Compound & Symmetry & Case & Theory & Remark & Substitution energy E$_{sub}$ [eV] \\
\hline
As2 Pd7 Te2 Zn1 & No. 12 & Pt incorporated on the Pd sublattice (6-fold site), substitution level 1/28 & PET-OMat-S (machine-learned potential) & - & -0.03 \\
Mg5PdZn2 & Fmmm & Ni substituting for Pd, 1 in 4 & SevenNet-0 (machine-learned potential) & - & 1.40 \\
silver thioarsenate (Ag$_3$AsS$_4$) & No. 31 & Se incorporated on the S sublattice (site 1 of 3), substitution level 1/16 & GAM & doubtful: it includes the strain energy of another functional's geometry & 0.16 \\
Co1 La1 & No. 194 & Ru incorporated on the Co sublattice, substitution level 1/16 & SevenNet-l3i5 (machine-learned potential) & - & -0.36 \\